Computed values

## monoclinic perovskite BiO3Sc, Na_i defect
the study of a defect (r2SCAN, against HSE06's band edges) results
defect formation energy E_f (EF at midgap, most favorable chemical potentials): 1.43 eV
midgap interstitial formation energy E_form relative to the elemental phase: -0.31 eV

## Ba4O10Ti3 in #42, F_i defect
the study of a defect (r2SCAN, against HSE06's band edges) results
defect formation energy E_f (EF at midgap, most favorable chemical potentials): 1.13 eV
formation energy of interstitial F at mid-gap, referenced to elemental F: -2.71 eV

## V2O5 in C2/m, Fe on V's site
the study of a defect (r2SCAN+rVV10, against HSE06's band edges) results
defect formation energy E_f (EF at midgap, most favorable chemical potentials): 2.40 eV

## Sr2GeO4 in Pna21, As on Ge's site
the study of a defect (r2SCAN, against HSE06's band edges) results
defect formation energy E_f (EF at midgap, most favorable chemical potentials): -0.70 eV

## AgCuHgSnTe4 in #82, H_i defect
the study of a defect (r2SCAN, against HSE06's band edges) results
defect formation energy E_f (EF at midgap, most favorable chemical potentials): 1.36 eV

## Cd2HgO3 in #166, P_O defect
the study of a defect (r2SCAN, against HSE06's band edges) results
defect formation energy E_f (EF at midgap, most favorable chemical potentials): 7.85 eV
ΔHf of the defect at EF = E_VBM + Eg/2 on its energetically preferred site, in its most favorable growth limit: 5.90 eV

## CuHg2BSe4 in I-4, interstitial Zn
the study of a defect (r2SCAN, against HSE06's band edges) results
defect formation energy E_f (EF at midgap, most favorable chemical potentials): 1.60 eV
midgap interstitial formation energy E_form relative to the elemental phase: 0.21 eV

## GeSiS4 in I-4, As on S's site
the study of a defect (r2SCAN, against HSE06's band edges) results
defect formation energy E_f (EF at midgap, most favorable chemical potentials): 1.38 eV